Calculated properties

Compound, Symmetry, System, Functional, Remark, Enthalpy relative to the R-3c phase [meV atom⁻¹]
NbLiS3, Cc, at 16 GPa, PET-OMAD-S (machine-learned potential), -, -143.3
Sc2O3, C2/m, at 4 GPa, DFT (LDA), doubtful: it includes the strain energy of another functional's geometry, 53.63